| compound | symmetry | theory | result |
|---|---|---|---|
| rhombohedral Y8GaTe4S3 | R-3m | r²SCAN+rVV10 | unscreened plasma energy of free electrons 2.45 eV; least unscreened plasma energy over polarisations 1.54 eV; lowest plasmon 16.34 eV; plasmonic quality −ε1/ε2 at 633 nm 0.08; sunlight absorbed by an opaque piece 56 %; daylight through a 10 nm film 52 % |
| orthorhombic Ti3PdN | Cmcm | r2SCAN | unscreened plasma energy of free electrons 3.03 eV; least unscreened plasma energy over polarisations 2.60 eV; lowest plasmon 13.43 eV; plasmonic quality −ε1/ε2 at 633 nm 0.11; sunlight absorbed by an opaque piece 42 %; daylight through a 10 nm film 26 % |
| orthorhombic Ca2NiCu | Amm2 | r2SCAN | unscreened plasma energy of free electrons 3.92 eV; least unscreened plasma energy over polarisations 2.83 eV; lowest plasmon 7.11 eV; plasmonic quality −ε1/ε2 at 633 nm 0.23; sunlight absorbed by an opaque piece 41 %; daylight through a 10 nm film 33 % |
| Cu4ZnSn | F-43m | r2SCAN | unscreened plasma energy of free electrons 5.83 eV; lowest plasmon 14.11 eV; plasmonic quality −ε1/ε2 at 633 nm 1.0; sunlight absorbed by an opaque piece 27 %; daylight through a 10 nm film 21 %; mean interband ε2 from 800 to 2500 nm 61 |